compound & symmetry & theory & band gap by QSGW with the vertex [eV] & least direct gap by QSGW with the vertex [eV] & measured \\
\hline
monoclinic Na2MgHfO4 & #10 & QSGW with the vertex & 7.61 & 7.61 & - \\
chalcopyrite AgGaTe2 & - & QSGW with the vertex & 1.63 & 1.63 & band gap = 1.32 eV (chalcopyrite, 300 K), band gap = 1.32 eV (chalcopyrite, 298 K, direct) \\
tetragonal Na2ZnSnS4 & #82 & QSGW with the vertex & 3.93 & 3.93 & band gap = 3.1 eV (tetragonal) \\
BaHCl & P4/nmm & QSGW with the vertex & 5.86 & 5.86 & - \\
MgZn2S3 & Cmc21 & QSGW with the vertex & 4.69 & 4.69 & - \\
MgCd3S4 & P-43m & QSGW with the vertex & 3.31 & 3.31 & - \\
monoclinic Ga4SnO8 & #12 & QSGW with the vertex & 5.82 & 5.87 & - \\
B3 MgSe & - & QSGW with the vertex & 4.74 & 4.74 & band gap = 4.05 eV (zinc blende, 300 K), band gap = 4.0 eV (zincblende) \\